Computed values

With r²SCAN, we obtain for Hf₂Zn₂Ga in P4/mbm, no. 127 a volume of 17.2 A^3/atom. With r2SCAN50, we obtain for Na₂AcYS₄ in P2/m, no. 10 a calculated largest energy gap near the Fermi level of 5.920 eV and a calculated energy gap between occupied and unoccupied states of 5.920 eV. With r²SCAN, we obtain for Bi substituting for Pt in Pt in Fm-3m (1 in 27) (remark: doubtful) a ΔE_sub of 0.37 eV. With DFT-LDA, we obtain for W substituting for Ge (6-fold site) in gamma-Ge3N4 in Fd-3m (1 in 24) (remark: doubtful) a net spin magnetization integrated over the cell of 0.147 μ_B and a highest spin moment of any atom of 0.094 μ_B.